Computed values

LaSnSbO6 (No. 149)
functional: r²SCAN
remark: doubtful
hole mass (harmonic mean over directions): 2.991 m_e

Cs2TeBr4I2 (No. 12)
functional: r²SCAN
hole mass (harmonic mean over directions): 1.132 m_e

Ba3Ga2O6 (No. 139)
functional: LDA
hole mass (harmonic mean over directions): 1.149 m_e
shear modulus (Hill average): 52.18 GPa
Young's modulus (Hill average): 136.7 GPa
elastic constant C11: 173.0 GPa
elastic constant C12: 128.2 GPa

La2InGaO6 (No. 148)
functional: r²SCAN
remark: doubtful
hole mass (harmonic mean over directions): 1.502 m_e

Sn2Ge2S3Te (Pm)
functional: rev-vdW-DF2
hole mass (harmonic mean over directions): 0.894 m_e
shear modulus (Hill average): 17.37 GPa
Young's modulus (Hill average): 43.17 GPa
highest zone-centre vibration of the computed cell: 285.3 cm⁻¹
Poisson's ratio (Hill average): 0.242

InAl4Sb4As (No. 8)
functional: r²SCAN
hole mass (harmonic mean over directions): 0.198 m_e

SrSnF6 (No. 225)
functional: PBEsol
remark: doubtful
hole mass (harmonic mean over directions): 5.807 m_e

GaTaO4 (No. 216)
functional: optB86b-vdW
remark: doubtful
hole mass (harmonic mean over directions): 3.481 m_e

HfMo2O8 (P-3m1)
functional: vdW-DF
remark: doubtful: it relaxed to a cell whose proportions differ from the given one's by over 8%
hole mass (harmonic mean over directions): 3.073 m_e

BaCa8As6 (No. 148)
functional: PBEsol
hole mass (harmonic mean over directions): 0.468 m_e
shear modulus (Hill average): 19.24 GPa
Young's modulus (Hill average): 49.42 GPa
elastic constant C11: 71.85 GPa
elastic constant C12: 34.13 GPa

Cs2Ag2HfS4 (No. 21)
functional: PBEsol
hole mass (harmonic mean over directions): 0.883 m_e
shear modulus (Hill average): 15.34 GPa
Young's modulus (Hill average): 38.68 GPa
highest zone-centre vibration of the computed cell: 363.7 cm⁻¹
Poisson's ratio (Hill average): 0.261
longitudinal speed of sound in a polycrystal: 3.013 km/s

Li4Ba2Ca2SbAs3 (No. 8)
functional: SCAN+rVV10
hole mass (harmonic mean over directions): 0.218 m_e